* VB4 (Immm): PET-OMat-S (machine-learned potential) formation energy from the elements -0.3 eV atom⁻¹
* SrAu2Cd (R-3m): SOGGA11 formation energy from the elements -0.5 eV atom⁻¹
* Na3LuF6 (R3): r²SCAN formation energy from the elements -3.5 eV atom⁻¹
* Mg2NCl (R-3m): r²SCAN formation energy from the elements -1.4 eV atom⁻¹
* Rh2LiSi2 (P4/mbm): r²SCAN formation energy from the elements -0.8 eV atom⁻¹
* ordered Ta0.5Nb0.5Pd (P4/mmm): r²SCAN+SOC formation energy from the elements -0.3 eV atom⁻¹
* ordered YSi0.25Ge0.75 (Cm): revTPSS (remark: doubtful: it includes the strain energy of another functional's geometry) formation energy from the elements -1.0 eV atom⁻¹
* HfSnGe2O8 (Pmmm): r²SCAN+rVV10 formation energy from the elements -2.3 eV atom⁻¹
* TiAgIn (P63/mmc): LDA formation energy from the elements -0.1 eV atom⁻¹
* La2Al2O2Se3S (Pmc21): optB88-vdW (remark: doubtful: it includes the strain energy of another functional's geometry) formation energy from the elements -2.4 eV atom⁻¹
* MgPb3S2Se2 (R-3m): PBEsol formation energy from the elements -0.7 eV atom⁻¹
* AuInPd2 (Pmm2): r²SCAN formation energy from the elements -0.3 eV atom⁻¹